Simulation summary

PBE gives Co3InSnS2 (R-3m) (+3% biaxial strain in the (11-20) plane) a ΔE vs. the undeformed cell of 15.80 meV/atom and an average in-plane stress (tensile positive) of 5.190 GPa.

MACE-MPA-0 (machine-learned potential) predicts that K2NaFeF6 (#225) has a softest optical mode frequency at q = 0 (negative if unstable) of -36.40 cm^-1.

rev-vdW-DF2 gives Sc2Ge2Te5 (P-3m1) (-0.5% biaxial strain in the (11-20) plane) a cell volume per atom of 28.3 Å³/atom.

optB86b-vdW predicts that a sheet of WMoS2Se2 (+2.25% biaxial strain in its plane) has an ionization potential of 5.64 eV.

PBE predicts that CsCl-type PtAl (ε_biax = -1.5% in the (001) plane) (remark: without LO-TO splitting) has a highest phonon wavenumber at q = 0 (without LO–TO splitting) of 216 cm^-1.

PBE gives BaPbHf2O6 (#123) a ΔH_f of -2.95 eV/atom.

EAM (force field) predicts that PtPd (#74) has a cell volume per atom of 14.7 Å³/atom.

PBEsol gives Co3Pd (#44) ((010) plane strained biaxially by -3.6%, remaining dimensions unchanged) a DOS within ~0.2 eV of E_F of 0.842 states/eV per atom, an average Fermi velocity of 3.474 10⁵ m/s, a near-E_F spin polarization of -67.73 %, a highest spin moment of any atom of 1.678 μ_B, a ΔE vs. the undeformed cell of 58.76 meV/atom and an average in-plane stress (tensile positive) of -24.95 GPa.